{"formula": "SnMnScN", "sg": "P6̄m2, no. 187", "xc": "MACE-MPA-0 (machine-learned potential)", "bulk modulus K [GPa]": 76}
{"formula": "V₂Ba₃O₆", "sg": "I4/mmm, no. 139", "xc": "MACE-MPA-0 (machine-learned potential)", "bulk modulus K [GPa]": 78}
{"formula": "AlGaFe₆", "sg": "P4/mmm, no. 123", "xc": "r²SCAN", "bulk modulus K [GPa]": 171}
{"formula": "Ru2RhAl4", "sg": "R-3m", "xc": "PET-OMat-S (machine-learned potential)", "bulk modulus K [GPa]": 159}